Simulation summary

* amorphous In-Ga-Zn oxide (In:Ga:Zn = 1:3:6), In atom (bonded to 5 O; 2.89 Å from the defect) at an O vacancy holding two H (charge 0; as two H on metals; the missing O was bonded to 1 Ga and 3 Zn; nearest metals Zn at 2.0 Å, Zn at 2.1 Å, Ga at 2.6 Å, Zn at 2.8 Å and Zn at 3.3 Å): r2SCAN meta-GGA (remark: such values missed their lab check, which had only other elements; a learned potential made the glass) ¹¹⁵In NMR quadrupolar coupling parameter C_Q -237 MHz, EFG asymmetry parameter η 0.89
* freestanding (-111)-oriented monoclinic ZrO<sub>2</sub> (P21/c) thin film with a thickness of 5 cation layers, HF uptake: 4 per 44 Å² per face: r2SCAN+rVV10 (remark: not checked against measurements; sensitive to the arrangement of H) absolute difference in E<sub>vac</sub> between the top and bottom surfaces 0.00 eV, ionization potential change ΔI compared with the bare slab (bulk valence band top to vacuum level, both faces averaged) -0.42 eV